Calculated properties

r²SCAN run on InPd12Sc3 (P4/mmm, No. 123) finished: states at the Fermi level = 0.62 per eV per atom
r²SCAN run on Ba3O9SrTe2 (P-3m1, No. 164) finished: volume = 16.1 Å³ per atom
r²SCAN run on CuFeRhS4 (P4122, No. 91) finished: mean electron mass = 0.80 electron masses
HSE06 run on Br2Cl4CuRb2 (I4/mmm, No. 139) finished: computed least direct gap = 1.86 eV
r²SCAN run on YAuZn3 (Cmcm) finished: mean Bader basin volume (Y) = 16.2 Å³, mean Bader basin volume (Au) = 26.6 Å³, mean Bader basin volume (Zn) = 16.6 Å³
r²SCAN+rVV10 shifted to the HSE06 gap run on InSeS (P21/c) finished: computed onset above band gap = 0.37 eV, onset of direct absorption at 10 per μm = 2.80 eV, direct absorption at 589 nm = 0.00 per μm, efficiency of an ideal solar cell 0.5 μm thick by direct absorption = 10.8 %
r²SCAN run on AgAu2Ca2 (Immm, No. 71) finished: elastic constant (C11) = 89.3 GPa, elastic constant (C12) = 65.1 GPa, elastic constant (C13) = 43.0 GPa, elastic constant (C22) = 93.0 GPa, elastic constant (C23) = 41.5 GPa, elastic constant (C33) = 81.6 GPa
r²SCAN + spin-orbit coupling run on InF2 (C2/m) finished: r2SCAN gap with the coupling = 2.65 eV